compound & space group & system & theory & substitution energy [eV] \\
\hline
CaV$_2$O$_5$ & P2$_1$/m, monoclinic & silver substituting for vanadium (Ag$_{\mathrm{V}}$), site fraction 1/8 & r2SCAN & 6.62 \\
Ti$_2$AlC MAX phase & P6$_3$/mmc, hexagonal & calcium substituting for titanium (CaTi), site fraction 1/16 & PBEsol & 3.40 \\